Fe2Si(110) in P4/mmm, no. 123, d_slab = 7.8 Å / r2SCAN meta-GGA (remark: doubtful: it includes the strain energy of another functional's geometry) / E_surf: 1.8 J/m^2
TiVO4(110) in C2221, no. 20, d_slab = 4.6 Å / WC (remark: doubtful: it includes the strain energy of another functional's geometry) / E_surf: 0.6 J/m^2
MgAgCu(001) in P4/nmm, no. 129, d_slab = 10.0 Å / PET-MAD-S 1.6 (machine-learned potential) / E_surf: 1.0 J/m^2
AsTe2 in P-3m1, (11-20) surface, 14.5 Å film / HISS (remark: doubtful: it includes the strain energy of another functional's geometry) / E_surf: 0.2 J/m^2